Simulation summary

formula; space group; case; theory; remark; highest zone-center phonon [cm⁻¹]
PbSnSeS; Pmm2; +2% biaxial strain in the (100) plane; DFT (r2SCAN); without LO-TO splitting; 212
NiAs-type IrSn; -; -; DFT (PBEsol); without LO-TO splitting; 176